Compound, System, Functional, Remark, ΔH_rxn(298 K) [eV]
conversion of TiI4(g) + 2 SiCl4(g) + 6 H2(g) into TiSi2(s) + 8 HCl(g) + 4 HI(g), -, ωB97M-V with measured sublimation enthalpies and rev-vdW-DF2's formation energy of the solid, this method missed its lab check, 7.46
"reaction of Rh(CH2CHCH2)(CO)2(g) with 3 NH3(g) to give Rh(s), 3 HCN(g), 2 CO(g) and 11/2 H2(g)", -, CCSD(T) with measured sublimation enthalpies, -, 5.27
the reaction MoH2Cp2(g) + 13 O2(g) → Mo(s) + 10 CO2(g) + 6 H2O(g), -, ωB97M(2) with measured sublimation enthalpies, the same calculation in ωB97M-V missed its lab check, -57.37
reaction Ni(EtCp)2(g) + 14 O2(g) → Ni(s) + 14 CO2(g) + 9 H2(g), -, ωB97M-V with measured sublimation enthalpies, this method missed its lab check, -57.77
reaction WO2Cl2(g) + CH3OH(g) → W(s) + CO2(g) + 2 HCl(g) + H2O(g), -, ωB97M(2) with measured sublimation enthalpies, the same calculation in ωB97M-V missed its lab check, 1.32
the reaction 2 Ni(iPr-dad)2(g) + 5 Al(CH3)2Cl(g) → Ni2Al3(s) + 3/2 AlCl3(g) + 1/2 AlCl(g) + 17 C2H2(g) + 8 HCN(g) + 26 H2(g), "iPr-dad: 1,4-diisopropyl-1,4-diazabutadiene", ωB97M-V with measured sublimation enthalpies and rev-vdW-DF2's formation energy of the solid, this method missed its lab check, 54.31
reaction Pt(MeCp)(CH3)3(g) + 9 NH3(g) → Pt(s) + 9 HCN(g) + 17 H2(g), -, ωB97M(2) with measured sublimation enthalpies, the same calculation in ωB97M-V missed its lab check, 15.29
overall reaction 5 Ti[N(CH3)2]4(g) + 12 SiHCl3(g) → Ti5Si3(s) + 9 SiCl4(g) + 20 CH3NCH2(g) + 16 H2(g), -, CCSD(T) with measured sublimation enthalpies and rev-vdW-DF2's formation energy of the solid, -, 23.26
reaction Ru(PhEt)(chd)(g) + 37/3 O3(g) → Ru(s) + 14 CO2(g) + 9 H2O(g), "PhEt: ethylbenzene, chd: 1,3-cyclohexadiene", ωB97M(2) with measured sublimation enthalpies, the same calculation in ωB97M-V missed its lab check, -102.62
reaction Ir(cod)Cp(g) + 67/4 O2(g) → Ir(s) + 12 CO2(g) + CO(g) + 17/2 H2O(g), "cod: 1,5-cyclooctadiene", CCSD(T) with measured sublimation enthalpies, -, -73.13
reaction NiCp(NO)(g) + 5/2 SiH2I2(g) → NiSi(s) + cyclo[CH(SiI3)CHCHCHCH](g) + 1/2 SiI2(g) + 1/2 I2(g) + NH3(g) + H2O(g), -, ωB97M-V with measured sublimation enthalpies and rev-vdW-DF2's formation energy of the solid, this method missed its lab check, -4.55
reaction Co(acac)2(g) + 2 SiH2I2(g) → CoSi2(s) + 3/2 CH3CCC(CH3)O(g) + 5/2 CO(g) + 5/2 H2(g) + 4 HI(g), acac: acetylacetonate, ωB97M-V with measured sublimation enthalpies and rev-vdW-DF2's formation energy of the solid, this method missed its lab check, 6.46
the reaction Cu(hfac)(cod)(g) + 4/3 (CH3)3CNH2(g) → Cu(s) + 11/8 cyclo[CHCHCHCHCHCHCHCH](g) + 4/3 CH3C(CH2)CH3(g) + 2 CO(g) + 2/3 N2(g) + 6 HF(g), "cod: 1,5-cyclooctadiene, hfac: hexafluoroacetylacetonate", ωB97M(2) with measured sublimation enthalpies, the same calculation in ωB97M-V missed its lab check, 2.85
reaction NiCp(NO)(g) + 2 SiH3CH3(g) → NiSi2(s) + CpH(g) + 3/2 H2(g) + NO(g) + 2 CH4(g), -, CCSD(T) with measured sublimation enthalpies and rev-vdW-DF2's formation energy of the solid, -, -1.17